Crystal; Space group; System; Method; Result
MgGeN2; P3m1, no. 156; (11-20) facet, 12.8 Å thick film; r2SCAN meta-GGA; surface energy 1.17 J/m²
WSe2; -; Nb-for-W substitution in a sheet, 14.3% Nb-doped; DFT (PBEsol); work function φ 5.35 eV